{"formula": "a-Zr12.7Te20.7O66.7", "xc": "r2SCAN with HSE06's shift", "remark": "a learned potential made the glass", "theoretical Tauc gap [eV]": 3.66, "refractive index at 633 nm": 2.081}
{"formula": "amorphous Sb33Ge31Te36", "xc": "r2SCAN with HSE06's shift", "remark": "a learned potential made the glass; this method failed a lab check: Tauc gap, between like materials", "theoretical Tauc gap [eV]": 0.329}
{"formula": "a-Zr20.1Y15.8O64", "xc": "r2SCAN with HSE06's shift", "remark": "a learned potential made the glass", "theoretical Tauc gap [eV]": 5.12, "refractive index at 633 nm": 2.107}
{"formula": "amorphous germanium-silicon-tellurium (34 at.% Ge, 35 at.% Si and 31 at.% Te)", "xc": "r2SCAN with HSE06's shift", "remark": "a learned potential made the glass; this method failed a lab check: Tauc gap, between like materials", "theoretical Tauc gap [eV]": 0.623}
{"formula": "a-Y23.6Al16.4O60", "xc": "r2SCAN with HSE06's shift", "remark": "a learned potential made the glass", "theoretical Tauc gap [eV]": 5.57, "refractive index at 633 nm": 1.868}
{"formula": "a-Si27.5Ca16.1O27.1N29.3", "xc": "r2SCAN with HSE06's shift", "remark": "a learned potential made the glass", "theoretical Tauc gap [eV]": 4.98, "refractive index at 633 nm": 1.854}
{"formula": "amorphous La38Hf27Al20Ti15 oxide", "xc": "r2SCAN with HSE06's shift", "remark": "a learned potential made the glass", "theoretical Tauc gap [eV]": 4.68, "refractive index at 633 nm": 2.027}
{"formula": "amorphous Ti48Zr29Si23 oxide", "xc": "r2SCAN with HSE06's shift", "remark": "a learned potential made the glass", "theoretical Tauc gap [eV]": 4.37, "refractive index at 633 nm": 2.059}
{"formula": "a-Si28.1Ca13.2O36.9N21.7", "xc": "r2SCAN with HSE06's shift", "remark": "a learned potential made the glass", "theoretical Tauc gap [eV]": 5.27, "refractive index at 633 nm": 1.756}
{"formula": "a-Si38.4Al4.3O5.7N51.6", "xc": "r2SCAN with HSE06's shift", "remark": "a learned potential made the glass", "theoretical Tauc gap [eV]": 4.75, "refractive index at 633 nm": 2.004}
{"formula": "amorphous As39Ag13Se48", "xc": "r2SCAN with HSE06's shift", "remark": "a learned potential made the glass; this method failed a lab check: Tauc gap, between like materials", "theoretical Tauc gap [eV]": 1.07}
{"formula": "a-Hf18Si15.3O66.7", "xc": "r2SCAN with HSE06's shift", "remark": "a learned potential made the glass", "theoretical Tauc gap [eV]": 5.85, "refractive index at 633 nm": 1.796}
{"formula": "a-Hf11.8La10Nb7.9Sr6.1O64.3", "xc": "r2SCAN with HSE06's shift", "remark": "a learned potential made the glass", "theoretical Tauc gap [eV]": 4.80, "refractive index at 633 nm": 2.047}
{"formula": "amorphous Si48Al32B20 oxide", "xc": "r2SCAN with HSE06's shift", "remark": "a learned potential made the glass", "theoretical Tauc gap [eV]": 6.97, "refractive index at 633 nm": 1.496}
{"formula": "a-Si21.2Sr8.4Y7.6Ca2.8O49.8N10.2", "xc": "r2SCAN with HSE06's shift", "remark": "a learned potential made the glass", "theoretical Tauc gap [eV]": 5.21, "refractive index at 633 nm": 1.758}
{"formula": "amorphous germanium-selenium (17 at.% Ge and 83 at.% Se)", "xc": "r2SCAN with HSE06's shift", "remark": "a learned potential made the glass; this method failed a lab check: Tauc gap, between like materials", "theoretical Tauc gap [eV]": 1.74}